Calculated properties

| formula | symmetry | functional | θD from elastic constants [K] |
|---|---|---|---|
| Pt3AgCu4 | Pmm2 | r2SCAN | 260.9 |
| Sc4GeBiTe2 | P2/m, No. 10 | HSE06 | 303.0 |
| CaLaPdAg | Pm, No. 6 | PBEsol | 202.3 |
| Nb6Mo | C2/m | PBEsol | 255.0 |
| W2P3 | C2/m, No. 12 | PBEsol | 444.4 |
| Au2GaTe3 | Cc, No. 9 | PBEsol | 150.7 |
| Pd2Pt3Te | C2/m, No. 12 | r2SCAN | 189.0 |
| SnSiO4 | P63mc | rigid-ion Morse (force field) | 359.5 |
| Ag5Al6 | C2/m | PBEsol | 338.2 |
| Pb5CdS6 | C2/m, No. 12 | PBEsol | 221.3 |
| Sc2BiS | R-3m | PBEsol | 294.8 |
| ScCuOS | P4/nmm, No. 129 | r2SCAN | 346.6 |
| Ga4AlN2P3 | R3m, No. 160 | PBEsol | 452.5 |
| PtPdV6Ge4 | Pm, No. 6 | PET-OMat-S (machine-learned potential) | 333.3 |
| Ta2ReMn | Pmma, No. 51 | r2SCAN | 397.8 |
| Mg2SnSiAs4 | I-4, No. 82 | HSE06 | 302.0 |
| Ta2Pd4Au3 | C2/m, No. 12 | PBEsol | 300.0 |
| SrPbSe2 | R-3m, No. 166 | PBEsol | 223.1 |
| Mo2SiGe3 | Cm, No. 8 | PBEsol | 580.6 |
| RbTlIn2Cl4 | P2/m, No. 10 | PBEsol0+SOC | 132.4 |
| CsCrTe2 | C2/m, No. 12 | r2SCAN | 199.4 |
| BaAlAs2O8 | P-3m1, No. 164 | PBEsol | 357.6 |
| Cr2Co3Ir3 | Fmmm, No. 69 | MACE-MPA-0 (machine-learned potential) | 485.2 |
| Mg2PbSiP4 | I-4 | LDA | 321.5 |